DFT results

We ran RPBE//rev-vdW-DF2 on the bond scission of adsorbed MoOI that gives MoO* and I* on molybdenum (111) and found that its activation energy (E$_a$) relative to the adsorbed reactant state is 0.72 eV.
When the sublimation 2 Sm(C2H12B2N)3(s) → Sm2B12C12H72N6(g) (C2H12B2N has SMILES [BH3-][N+]([BH3-])(C)C) (structural motif: chains, space group: P21/c, formula units per primitive cell: 4) is calculated with r²SCAN-D4//rev-vdW-DF2 (remark: the same calculation in rev-vdW-DF2 missed its lab check on differences between like compounds), the electronic sublimation energy (no vibrational corrections) is 173.4 kJ/mol and the sublimation enthalpy at 298 K from the static energy with a −2RT correction is 168.4 kJ/mol.
We ran harmonic transition-state theory on optB88-vdW//rev-vdW-DF2 on the surface reaction Al(CH$_3$)F$_2$_ads → Al(CH$_3$)F_ads + F_ads on IrAl(110), Al/Ir termination (remark: the same calculation in rev-vdW-DF2 missed its lab check on barriers) and found that its decadic logarithm of the forward rate coefficient in s⁻¹ at 200 °C is 6.0, its decadic logarithm of the forward rate coefficient in s⁻¹ at 300 °C is 7.3, its decadic logarithm of the forward rate coefficient in s⁻¹ at 400 °C is 8.2, its log10 k$_b$ (s⁻¹ per site, unit coverages) at 300 °C is 12.4 and its log10 of the reactive sticking probability at 300 °C is 0.0.
When the reaction AlH3Cl* → AlH3* + Cl* on Al-terminated γ-TiAl(110) is calculated with harmonic transition-state theory on RPBE//rev-vdW-DF2 (remark: the saddle has no imaginary mode on a rigid slab), the log10 k$_b$ (s⁻¹ per site, unit coverages) at 300 °C is 11.1.